First-principles data

At the r2SCAN + transition-state theory level, H interstitial in amorphous SnO2 (N = 156 atoms, sample 2) (remark: a learned potential made the glass; the activation energy is too high, to judge by measurements on In-Ga-Zn oxides) shows an Arrhenius Ea of defect diffusivity D, charge +1, 100–400 °C of 1.48 eV and a log10 of the frequency factor D0 for diffusion in cm²/s, charge +1, 100–400 °C of -1.0. According to r2SCAN + transition-state theory, interstitial H in amorphous In2O3 (in cells of 150 atoms) (N = 150 atoms, sample 3) (remark: a learned potential made the glass; the activation energy is too high, to judge by measurements on In-Ga-Zn oxides) has an Arrhenius Ea of defect diffusivity D, charge +1, 100–400 °C of 1.13 eV and a log10 of the frequency factor D0 for diffusion in cm²/s, charge +1, 100–400 °C of -2.7. According to r2SCAN + transition-state theory, H_i defect in amorphous In-Ge oxide, cation ratio In:Ge = 5:1 (N = 155 atoms, sample 5) (remark: a learned potential made the glass; the activation energy is too high, to judge by measurements on In-Ga-Zn oxides) has an Arrhenius Ea of defect diffusivity D, charge +1, 100–400 °C of 1.17 eV and a log10 of the frequency factor D0 for diffusion in cm²/s, charge +1, 100–400 °C of -2.0. At the HISS + transition-state theory with r2SCAN prefactors level, interstitial H in amorphous In-Zn oxide (In:Zn = 2:1) (168-atom sample no. 4) (remark: a learned potential made the glass; the activation energy is too high, to judge by measurements) shows an Arrhenius Ea of defect diffusivity D, charge +1, 100–400 °C of 1.10 eV and a log10 of the frequency factor D0 for diffusion in cm²/s, charge +1, 100–400 °C of -2.7. According to HSE06 (relaxed in HSE06) + transition-state theory with r2SCAN prefactors, interstitial H in amorphous In-Ga-Sn oxide (In:Ga:Sn = 4:1:1) (155-atom sample no. 4) (remark: a learned potential made the glass; the activation energy is too high, to judge by measurements on In-Ga-Zn oxides) has an Arrhenius Ea of defect diffusivity D, charge +1, 100–400 °C of 1.49 eV and a log10 of the frequency factor D0 for diffusion in cm²/s, charge +1, 100–400 °C of -0.7. At the r2SCAN + transition-state theory level, oxygen vacancy (V_O) in amorphous indium gallium zinc oxide with In:Ga:Zn = 10:1:1 (N = 177 atoms, sample 1) (remark: a learned potential made the glass; not checked against measurements; a lower path may be missing) shows an Arrhenius Ea of defect diffusivity D, charge +2, 100–400 °C of 1.55 eV and a log10 of the frequency factor D0 for diffusion in cm²/s, charge +2, 100–400 °C of -0.9.